DFT results

Sr2Cu6P5 in I4/mmm
functional: PBEsol
bulk modulus: 105 GPa

L12 Cu3Ag
functional: r²SCAN
bulk modulus: 142 GPa